r2SCAN predicts that tetragonal Sr-Y-In compound SrY2In2 (P4/mbm) has an average net Bader charge per Sr atom of 1.21 e, an average net Bader charge per Y atom of 1.30 e and an average net Bader charge per In atom of -1.90 e. r2SCAN predicts that orthorhombic La-Ir compound LaIr (Pnma) has an average net Bader charge per La atom of 1.40 e and an average net Bader charge per Ir atom of -1.40 e. r2SCAN gives tetragonal silver aluminum fluoride Ag5AlF8 (I-4) an average net Bader charge per Ag atom of 0.75 e, an average net Bader charge per Al atom of 2.62 e and an average net Bader charge per F atom of -0.80 e. r2SCAN predicts that monoclinic Ag-Zn-Ga compound Ag2Zn5Ga5 (C2/m) has an average net Bader charge per Ag atom of -0.32 e, an average net Bader charge per Zn atom of 0.10 e and an average net Bader charge per Ga atom of 0.03 e. r2SCAN gives grossite (CaAl4O7) an average net Bader charge per Ca atom of 1.61 e, an average net Bader charge per Al atom of 2.57 e and an average net Bader charge per O atom of -1.70 e. r2SCAN predicts that triclinic Mg-Ag-Au compound MgAg4Au2 (P1) has an average net Bader charge per Mg atom of 1.60 e, an average net Bader charge per Ag atom of -0.12 e and an average net Bader charge per Au atom of -0.55 e. r²SCAN+rVV10 predicts that cubic Tl2SeCl6 (Fm-3m) has an average net Bader charge per Tl atom of 0.80 e, an average net Bader charge per Se atom of 1.27 e and an average net Bader charge per Cl atom of -0.48 e. r2SCAN predicts that monoclinic Mn-Pd-Pt compound MnPd6Pt2 (C2/m) has an average net Bader charge per Mn atom of 1.04 e, an average net Bader charge per Pd atom of -0.04 e and an average net Bader charge per Pt atom of -0.39 e. r2SCAN predicts that hexagonal yttrium gold gallium germanide Y3AuGa3Ge2 (P-62m) has an average net Bader charge per Y atom of 1.61 e, an average net Bader charge per Au atom of -1.39 e, an average net Bader charge per Ga atom of -0.15 e and an average net Bader charge per Ge atom of -1.49 e. r2SCAN predicts that trigonal CsK2Sc(PO4)2 (P-3m1) has an average net Bader charge per Cs atom of 0.88 e, an average net Bader charge per K atom of 0.87 e, an average net Bader charge per Sc atom of 2.21 e, an average net Bader charge per P atom of 3.86 e and an average net Bader charge per O atom of -1.57 e. r2SCAN gives Hf3Ti3CoAs2 (P-62m) an average net Bader charge per Hf atom of 1.05 e, an average net Bader charge per Ti atom of 1.01 e, an average net Bader charge per Co atom of -2.26 e and an average net Bader charge per As atom of -1.96 e. r2SCAN predicts that orthorhombic Sc-Ni-Sn compound Sc6Ni2Sn (Immm) has an average net Bader charge per Sc atom of 1.15 e, an average net Bader charge per Ni atom of -2.28 e and an average net Bader charge per Sn atom of -2.32 e. r2SCAN predicts that monoclinic iron vanadium sulfide Fe2VS4 (Cm) has an average net Bader charge per Fe atom of 1.20 e, an average net Bader charge per V atom of 1.48 e and an average net Bader charge per S atom of -0.97 e. r²SCAN+U predicts that triclinic K2PuCl4F2 (P-1) has an average net Bader charge per K atom of 0.89 e, an average net Bader charge per Pu atom of 2.48 e, an average net Bader charge per Cl atom of -0.70 e and an average net Bader charge per F atom of -0.73 e. r2SCAN predicts that monoclinic lanthanum rhenium oxide La5Re2O12 (C2/m) has an average net Bader charge per La atom of 2.15 e, an average net Bader charge per Re atom of 2.28 e and an average net Bader charge per O atom of -1.27 e. r2SCAN predicts that tetragonal calcium magnesium manganese sulfide CaMg2MnS4 (I4/mmm) has an average net Bader charge per Ca atom of 1.48 e, an average net Bader charge per Mg atom of 1.71 e, an average net Bader charge per Mn atom of 1.28 e and an average net Bader charge per S atom of -1.55 e.